With r2SCAN with HSE06's shift, we obtain for amorphous Si50Se50 (remark: a learned potential made the glass; this method failed a lab check: Tauc gap, between like materials) a computed Tauc band gap of 1.872 eV. Calculations on glassy B2O3–SiO2–TiO2–ZrO2 (19.8 mol% B2O3, 32.3 mol% SiO2, 25.1 mol% TiO2, 22.8 mol% ZrO2) with r2SCAN with HSE06's shift (remark: a learned potential made the glass) yield a computed Tauc band gap of 4.651 eV and a refractive index at 633 nm of 1.789. Calculations on glassy Se48S26As16Te10 with r2SCAN with HSE06's shift (remark: a learned potential made the glass; this method failed a lab check: Tauc gap, between like materials) yield a computed Tauc band gap of 1.382 eV. Calculations on amorphous Ge20Sb11Te69 with r2SCAN with HSE06's shift (remark: a learned potential made the glass; this method failed a lab check: Tauc gap, between like materials) yield a computed Tauc band gap of 0.567 eV. Calculations on glassy HfO2-TiO2 (molar ratio 62:38) with r2SCAN with HSE06's shift (remark: a learned potential made the glass) yield a computed Tauc band gap of 4.338 eV and a refractive index at 633 nm of 2.187. With r2SCAN with HSE06's shift, we obtain for glassy SiO2–Al2O3 (80.2 mol% SiO2, 19.8 mol% Al2O3) (remark: a learned potential made the glass) a computed Tauc band gap of 6.543 eV and a refractive index at 633 nm of 1.495. Calculations on glassy TiO2–Ta2O5–Al2O3 (65.8 mol% TiO2, 20.8 mol% Ta2O5, 13.4 mol% Al2O3) with r2SCAN with HSE06's shift (remark: a learned potential made the glass) yield a computed Tauc band gap of 4.157 eV and a refractive index at 633 nm of 2.188. Calculations on glassy SiO2–B2O3–GeO2 (62.1 mol% SiO2, 24.2 mol% B2O3, 13.7 mol% GeO2) with r2SCAN with HSE06's shift (remark: a learned potential made the glass) yield a computed Tauc band gap of 6.377 eV and a refractive index at 633 nm of 1.503. Calculations on glassy Si0.56Mg0.44O1.12N0.3 with r2SCAN with HSE06's shift (remark: a learned potential made the glass) yield a computed Tauc band gap of 5.511 eV and a refractive index at 633 nm of 1.680. Calculations on glassy Se65Te20Ge15 with r2SCAN with HSE06's shift (remark: a learned potential made the glass; this method failed a lab check: Tauc gap, between like materials) yield a computed Tauc band gap of 1.169 eV. With r2SCAN with HSE06's shift, we obtain for amorphous Al35Hf24Si24Zr17 oxynitride with 9% N (remark: a learned potential made the glass) a computed Tauc band gap of 4.775 eV and a refractive index at 633 nm of 1.908. With r2SCAN with HSE06's shift, we obtain for glassy Se41Si38Te21 (remark: a learned potential made the glass; this method failed a lab check: Tauc gap, between like materials) a computed Tauc band gap of 1.993 eV. Calculations on glassy Al0.3Mg0.28Si0.27Zr0.15O0.63N0.63 with r2SCAN with HSE06's shift (remark: a learned potential made the glass) yield a computed Tauc band gap of 3.932 eV and a refractive index at 633 nm of 1.978. Calculations on amorphous La64Ti36 oxide with r2SCAN with HSE06's shift (remark: a learned potential made the glass) yield a computed Tauc band gap of 4.691 eV and a refractive index at 633 nm of 2.105. Calculations on glassy SiO2–TiO2–P2O5–ZrO2 (65.6 mol% SiO2, 19.4 mol% TiO2, 7.5 mol% P2O5, 7.5 mol% ZrO2) with r2SCAN with HSE06's shift (remark: a learned potential made the glass) yield a computed Tauc band gap of 4.670 eV and a refractive index at 633 nm of 1.628. Calculations on glassy Ge35S31Sb21Te13 with r2SCAN with HSE06's shift (remark: a learned potential made the glass; this method failed a lab check: Tauc gap, between like materials) yield a computed Tauc band gap of 0.537 eV.